Simulation summary

When the reaction C=C + H2O → C(OH)-CH of one molecule with one C=C bond in amorphous C96H54 (a-C:H, [H] = 36 at.%) (at one 1.33 Å bond picked as typical, with the attacked C bonded to 3 C, and the double bond's other C to 3 C at angles of 108° and 125° to the bond, before the molecule comes) is calculated with r²SCAN+rVV10 (remark: the glass is a bond-switching model), the net atomic charge on the attacked C (Bader) is -0.20 e and the Bader charge of the double bond's other C is 0.09 e.